First-principles data

At the r²SCAN level, a Si dangling bond (backed by three Si, a centre of the Pb family) near the interface of SiO2 layer on Si(001) (model no. 2) (1.2 Å into the Si from interface 2, total charge 0, reaction: Si-H + NH3 → Si-NH2 + H2) (remark: one path at one site in one model; the bonds that change differ from those named; the products have a lower arrangement; not checked against measurements) shows a relative energy of the final state (zero = neutral passivated site alone + NH3 gas) of 1.39 eV.